Simulation summary

According to r²SCAN, Y3Sc4Pb3C2 in I4/mmm has a magnetization M of 0.0 Bohr magnetons per atom.

According to r²SCAN, Co3AuN in Pm-3m has a magnetization M of 1.0 Bohr magnetons per atom.

At the r²SCAN level, NaZnInTe3 in P2_1 shows a magnetization M of 0.0 Bohr magnetons per atom.

At the r²SCAN level, kononovite (NaMg(SO4)F) shows a magnetization M of 0.0 Bohr magnetons per atom.

According to r²SCAN, BiSn2Te2 in R3m has a magnetization M of 0.0 Bohr magnetons per atom.

According to r²SCAN, K2Al2As2O7 in R-3m has a magnetization M of 0.0 Bohr magnetons per atom.

At the r²SCAN level, NaLi2Bi in Fm-3m shows a magnetization M of 0.0 Bohr magnetons per atom.

At the r2SCAN+U+rVV10 level, Al3CrO4(OH)4 in R3m shows a magnetization M of 0.0 Bohr magnetons per atom.

At the r2SCAN+rVV10 level, SnS2 in P6_3/mmc shows a magnetization M of 0.0 Bohr magnetons per atom.

At the r²SCAN level, Dy4RhAl in F-43m (remark: 4f moments left out) shows a magnetization M of 0.0 Bohr magnetons per atom.

According to GGA-PBE, Sc3CuB in R-3c has a magnetization M of 0.0 Bohr magnetons per atom.

According to r²SCAN, HfCo2Si2 in I4/mmm has a magnetization M of 0.0 Bohr magnetons per atom.

At the r²SCAN level, Mg2PdB2 in R-3m shows a magnetization M of 0.0 Bohr magnetons per atom.

At the r²SCAN level, SrLaAlO4 in I4mm shows a magnetization M of 0.0 Bohr magnetons per atom.

According to r²SCAN, La3Ga in Pm-3m (remark: the magnetic order is undecided) has a magnetization M of 0.1 Bohr magnetons per atom.

At the r²SCAN level, La2Zr3O9 in P-1 shows a magnetization M of 0.0 Bohr magnetons per atom.

At the optB86b-vdW level, AuGeAs in R3m shows a magnetization M of 0.0 Bohr magnetons per atom.

At the r²SCAN level, NaLi5Sb2 in R3m shows a magnetization M of 0.0 Bohr magnetons per atom.

According to HSE, Tl2HfAs2O6 in R-3m has a magnetization M of 0.0 Bohr magnetons per atom.

According to r²SCAN, fresnoite-type Sr2TiGe2O8 has a magnetization M of 0.0 Bohr magnetons per atom.

According to r²SCAN, antiperovskite PdCu3N has a magnetization M of 0.0 Bohr magnetons per atom.

According to r2SCAN+U, Ac2CoAlO6 in Fm-3m has a magnetization M of 0.0 Bohr magnetons per atom.

According to r2SCAN+rVV10, HgSeO2F in P2_1/c has a magnetization M of 0.0 Bohr magnetons per atom.

At the r2SCAN+rVV10 level, IrTeI in P-3m1 shows a magnetization M of 0.0 Bohr magnetons per atom.

At the r2SCAN+rVV10 level, Pa5Sb4 in P6_3/mcm (remark: the magnetic order is undecided) shows a magnetization M of 0.0 Bohr magnetons per atom.

According to r2SCAN+rVV10, Rb2AgVS4 in Fddd has a magnetization M of 0.0 Bohr magnetons per atom.

At the GGA-PBEsol level, Hf2AuN in P6_3/mmc shows a magnetization M of 0.0 Bohr magnetons per atom.

According to GGA-PBE, LiMg2In in Pmmn has a magnetization M of 0.0 Bohr magnetons per atom.

At the r2SCAN+rVV10 level, Zn2(AsO4)(OH) in Pnnm shows a magnetization M of 0.0 Bohr magnetons per atom.

At the r2SCAN+rVV10 level, Lu2SbI2 in P-3m1 shows a magnetization M of 0.0 Bohr magnetons per atom.

At the r²SCAN level, KGeIO6 in P312 shows a magnetization M of 0.0 Bohr magnetons per atom.

According to r²SCAN, ThCoSi3 in I4mm has a magnetization M of 0.0 Bohr magnetons per atom.